First-principles data

Ba2LuSbO6 in Fm-3m / PBEsol / static dielectric constant ε_0: 24.3
mercury telluride in #216, (001) in-plane biaxial strain of -3% / Stillinger-Weber (force field) / softest optical mode frequency at q = 0 (negative if unstable): 172.2 cm-1
PbSn2ZnTe4 in #12 / PET-MAD-S 1.6 (machine-learned potential) / mean atomic volume: 30.7 Å³/atom
Sr2Zn4AlInSi2 in #5 / PBEsol / bulk modulus: 65 GPa